NaLiTa2O6 (R3) was studied in optB88-vdW, where its hole effective mass (harmonic mean over directions) equals 2.634 m0.
Pb$_2$SbCl (P3m1) was studied in GGA-PBEsol, where its hole effective mass (harmonic mean over directions) equals 0.953 m0, its elastic stiffness c11 equals 41.20 GPa, its elastic stiffness c12 equals 20.11 GPa, its elastic stiffness c13 equals 21.09 GPa and its elastic stiffness c33 equals 32.52 GPa.
In$_2$SeS (P$\bar{6}$m2) (-2% (0001) biaxial strain) was studied in r²SCAN+D3(BJ), where its hole effective mass (harmonic mean over directions) equals 0.345 m0, its E$_{strain}$ equals 6.923 meV atom⁻¹ and its mean in-plane stress σ$_∥$ (positive = tensile) equals -2.002 GPa.
Within GGA-PBEsol, Ge$_5$Si (Imm2) (-0.5% (001) biaxial strain) (remark: doubtful: the gap is so narrow that the bands may be inverted) is found to have a hole effective mass (harmonic mean over directions) of 0.066 m0.
CaZrO2S (P4/mmm) was studied in GGA-PBE (remark: doubtful), where its hole effective mass (harmonic mean over directions) equals 1.671 m0.
GeSi$_{15}$ (Amm2) was studied in GGA-PBEsol, where its hole effective mass (harmonic mean over directions) equals 0.211 m0.
Within GGA-PBEsol, rutile titanium(IV) oxide (P4$_2$/mnm) (+4.5% [001]/[100] shear strain) is found to have a hole effective mass (harmonic mean over directions) of 3.200 m0, an E$_{strain}$ of 7.805 meV atom⁻¹ and a shear stress component of 5.372 GPa. Experimentally, unstrained TiO2 (anatase, I41/amd) has a hole mass of 0.8 m_e (298 K).
elpasolite K$_2$LiScF$_6$ (Fm$\bar{3}$m) (at a pressure of 6 GPa) was studied in LDA (remark: doubtful), where its hole effective mass (harmonic mean over directions) equals 2.512 m0.
InGaSeTe (P3m1) (+1.8% shear strain between [11-20] and [1-100]) was studied in PBE+D3(BJ), where its hole effective mass (harmonic mean over directions) equals 0.120 m0, its E$_{strain}$ equals 0.721 meV atom⁻¹ and its shear stress component equals 0.434 GPa.
LaBiAl2O6 (I-42m) (+1.5% uniaxial strain along [100]) was studied in r²SCAN (remark: doubtful), where its hole effective mass (harmonic mean over directions) equals 1.404 m0.
Within GGA-PBE, matlockite-type BaFCl (P4/nmm) (at 3 GPa) is found to have a hole effective mass (harmonic mean over directions) of 1.494 m0.
Within GGA-PBE, YPb2TaO6 (Pmm2) is found to have a hole effective mass (harmonic mean over directions) of 0.733 m0.
In$_3$Al$_4$P$_5$As$_2$ (Cm) (+2.4% [001]/[010] shear strain) was studied in GGA-PBE (remark: doubtful), where its hole effective mass (harmonic mean over directions) equals 0.255 m0.
hafnium titanate (P2$_1$/m) was studied in GGA-PBEsol, where its hole effective mass (harmonic mean over directions) equals 1.784 m0.
monoclinic hafnium(IV) oxide (P2$_1$/c) was studied in GGA-PBE, where its hole effective mass (harmonic mean over directions) equals 2.472 m0.
Within BLYP+D3, sinoite (disilicon dinitride oxide) is found to have a hole effective mass (harmonic mean over directions) of 2.117 m0.
Within GGA-PBEsol, Cd$_6$S$_3$Se$_2$Te (Cm) ([001] axis strained uniaxially by -1%) (remark: doubtful: the differences between the cells may be largely numerical noise or rounding) is found to have a hole effective mass (harmonic mean over directions) of 0.223 m0.
SnSiC2 (P-4m2) (+1.6% uniaxial strain along [100]) was studied in WC, where its hole effective mass (harmonic mean over directions) equals 0.360 m0.
A sheet of InGa5Te6 (-2.4% biaxial strain in its plane) was studied in LDA, where its hole effective mass (harmonic mean over directions) equals 0.363 m0.
Within GFN1-xTB (tight binding), moissanite-6H (carborundum) is found to have a hole effective mass (harmonic mean over directions) of 0.887 m0. Measurements on it find a hole mass of 1 m_e (6H).
Sc$_4$InN$_5$ (R$\bar{3}$m) was studied in GGA-PBEsol, where its hole effective mass (harmonic mean over directions) equals 0.382 m0.
Within LDA, SiS2-type beryllium dichloride (+3.6% (001) biaxial strain) is found to have a hole effective mass (harmonic mean over directions) of 2.949 m0, an E$_{strain}$ of 3.370 meV atom⁻¹ and a mean in-plane stress σ$_∥$ (positive = tensile) of 0.630 GPa.
Within r²SCAN, Mg$_5$Zn$_2$S$_7$ (Immm) (remark: doubtful) is found to have a hole effective mass (harmonic mean over directions) of 0.635 m0.
Within GGA-PBEsol, Hf$_3$GeO$_8$ (P$\bar{4}$m2) (at a pressure of 12 GPa) is found to have a hole effective mass (harmonic mean over directions) of 1.225 m0.